Calculated properties

According to r2SCAN+rVV10, Ge(100)-(2×1), with one H on each dimer atom, after adsorbing 0.8 HCl per nm² (1.28 nm² cell) (remark: a rebuilt layer, which a real surface needn't reach; from a provisional projection) has a ⟨ICOHP⟩ of intact Ge–Ge back bonds, before modification, surface Ge sites taking up 1 added Cl of -5.08 eV and a mean ICOHP of the intact Ge–Ge back bonds after modification, for surface Ge bonded to 1 added Cl of -5.02 eV. According to r2SCAN+rVV10, HCl/GeO₂(110) (rutile, 3.7 molecules nm⁻² adsorbed on the clean surface) (1.07 nm² cell) (remark: from a provisional projection; sensitive to the slab's thickness) has a ⟨ICOHP⟩ of intact O–Ge back bonds, before modification, surface O sites taking up 1 added H of -7.64 eV and an avg. ICOHP (O–Ge back bonds, intact), after modification, surface O bound to 1 added H of -5.26 eV.